clean ruthenium (0001) surface, tricarbonyl(trimethylenemethane)ruthenium adsorbed on a full inhibitor layer of p-toluidine (bound by toluidine → C7H8N* + ½ H2; 1.9 per nm²), less one molecule per cell,, slab cell with a surface area of 1.57 nm²
functional: transition-state theory on rev-vdW-DF2//r2SCAN+rVV10
remark: not checked against measurements; with estimated vibrations
Arrhenius activation energy of molecular desorption (250 °C): 3.41 eV
log10 of the rate constant of molecular desorption in s⁻¹ (150 °C): -22.5
log10 of the rate constant of molecular desorption in s⁻¹ (250 °C): -14.7
log10 of the rate constant of molecular desorption in s⁻¹ (350 °C): -9.4

clean tungsten (110) surface, reaction C4H4N* + H2 → pyrrole + H* at a full inhibitor layer of pyrrole (bound by pyrrole → C4H4N* + ½ H2; 4.7 per nm²), slab cell with a surface area of 1.48 nm²
functional: rev-vdW-DF2//r2SCAN+rVV10
remark: r2SCAN+rVV10 missed its lab check on layers' densities and losses; a barrierless path may exist; a lower path may exist; the saddle may be that of another motion
activation barrier (from the adsorbed state): 1.00 eV
transition-state energy (relative to the separated reactants): 0.86 eV